Calculated properties

| compound | symmetry | case | theory | volume [Å³ per atom] |
|---|---|---|---|---|
| ordered ThAsSe0.5S0.5 | P21/m, No. 11 | external pressure of 3 GPa | SevenNet-l3i5 (machine-learned potential) | 22.9 |